baddeleyite (ZrO2), Ir_Zr center, charge 0, spin 1/2, about C1 symmetry, nucleus: Zr with 7 O at 2.06 to 2.32 Å, 3.36 Å from the atom with the most spin
functional: DD-PBE0 on HSE06 geometries
remark: not checked against measurements
quadrupole coupling eQVzz/h of ⁹¹Zr: -25.0 MHz

HfZrO4 in Pc, Zn on Hf's site, polar orthorhombic phase, Hf and Zr in alternate (001) planes, charge -1, spin 1/2, about C1 symmetry, nucleus: Zr with 7 O at 2.01 to 2.28 Å, 2.28 Å from the atom with the most spin
functional: HSE06
remark: this charge is never the stable one
quadrupole coupling eQVzz/h of ⁹¹Zr: -36.9 MHz
field-gradient asymmetry η: 0.47
net spin on the atom (in its Voronoi cell): -0.010 electrons
net s spin on the atom (in its PAW sphere): -0.002 electrons
net d spin on the atom (in its PAW sphere): -0.008 electrons